Calculated properties

Formula  System  Method  Electron affinity [eV]  experiment
t-tellurium (0001) surface  film thickness 6.0 Å  rSCAN  5.37  Te (P3121): electron affinity = 4.6 eV